{"compound": "gaseous Cu(allyl)2⁺", "system": "cation of: bis(allyl)copper", "method": "ωB97M-V//ωB97X-D3(BJ)", "ground-state spin multiplicity": 1}
{"compound": "gaseous RhBr2⁻", "system": "anion of: rhodium dibromide", "method": "ωB97M-V//ωB97X-D3(BJ)", "ground-state spin multiplicity": 3}
{"compound": "gaseous BBrI⁻", "system": "anion of: bromoiodoboron", "method": "ωB97M-V//ωB97X-D3(BJ)", "ground-state spin multiplicity": 1}
{"compound": "gaseous Cu(OH)2⁺", "system": "cation of: dihydroxocopper", "method": "ωB97M-V//ωB97X-D3(BJ)", "ground-state spin multiplicity": 3}
{"compound": "gaseous RuCp⁻", "system": "anion of: (cyclopentadienyl)ruthenium", "method": "ωB97M-V//ωB97X-D3(BJ)", "remark": "a ground state's spin is unsure", "ground-state spin multiplicity": 5}
{"compound": "gaseous NiHI⁻", "system": "anion of: hydridoiodonickel", "method": "ωB97M-V//ωB97X-D3(BJ)", "ground-state spin multiplicity": 2}
{"compound": "gaseous Mo(NMe2)2⁻", "system": "anion of: bis(dimethylamido)molybdenum", "method": "ωB97M-V//ωB97X-D3(BJ)", "ground-state spin multiplicity": 4}
{"compound": "gaseous TiCl3⁺", "system": "cation of: titanium trichloride", "method": "ωB97M-V//ωB97X-D3(BJ)", "ground-state spin multiplicity": 1}
{"compound": "gaseous CuMe2⁻", "system": "anion of: dimethylcopper", "method": "ωB97M-V//ωB97X-D3(BJ)", "ground-state spin multiplicity": 1}
{"compound": "gaseous W(SiClF2)Cl4", "method": "ωB97M-V//ωB97X-D3(BJ)", "ground-state spin multiplicity": 2}
{"compound": "gaseous CuO⁺", "system": "cation of: copper monoxide", "method": "ωB97M-V//ωB97X-D3(BJ)", "ground-state spin multiplicity": 3}
{"compound": "gaseous ZrCp", "system": "name: (cyclopentadienyl)zirconium", "method": "ωB97M-V//ωB97X-D3(BJ)", "remark": "a ground state's spin is unsure", "ground-state spin multiplicity": 4}
{"compound": "gaseous RhH(PF3)⁺", "system": "cation of: hydrido(trifluorophosphine)rhodium", "method": "ωB97M-V//ωB97X-D3(BJ)", "ground-state spin multiplicity": 2}
{"compound": "gaseous MoF3", "method": "ωB97M-V//PBE0-D3(BJ)", "ground-state spin multiplicity": 4}
{"compound": "gaseous Cr(CO)3", "method": "ωB97M-V//PBE0-D3(BJ)", "remark": "a ground state's spin is unsure", "ground-state spin multiplicity": 5}
{"compound": "gaseous YF2", "method": "ωB97M-V//PBE0-D3(BJ)", "ground-state spin multiplicity": 2}
{"compound": "gaseous NbI2", "system": "name: niobium diiodide", "method": "ωB97M-V//ωB97X-D3(BJ)", "ground-state spin multiplicity": 4}
{"compound": "gaseous ReO2(OH)⁻", "system": "anion of: hydroxodioxorhenium", "method": "ωB97M-V//ωB97X-D3(BJ)", "ground-state spin multiplicity": 2}
{"compound": "gaseous VO(OMe)2⁻", "system": "anion of: dimethoxooxovanadium", "method": "ωB97M-V//ωB97X-D3(BJ)", "ground-state spin multiplicity": 3}
{"compound": "gaseous Nb(NtBu)⁺", "system": "cation of: (tert-butylimido)niobium", "method": "ωB97M-V//ωB97X-D3(BJ)", "ground-state spin multiplicity": 3}
{"compound": "gaseous Ru(Me-amd)2(CO)2", "system": "Me-amd: N,N'-dimethylacetamidinate", "method": "ωB97M-V//PBE0-D3(BJ)", "ground-state spin multiplicity": 1}
{"compound": "gaseous Pd(OH)2", "system": "name: dihydroxopalladium", "method": "ωB97M-V//ωB97X-D3(BJ)", "ground-state spin multiplicity": 3}
{"compound": "gaseous PtHMe3⁻", "system": "anion of: hydridotrimethylplatinum", "method": "ωB97M-V//ωB97X-D3(BJ)", "ground-state spin multiplicity": 2}
{"compound": "gaseous Rh(tfac)3", "system": "tfac: trifluoroacetylacetonato", "method": "ωB97M-V//PBE0-D3(BJ)", "ground-state spin multiplicity": 1}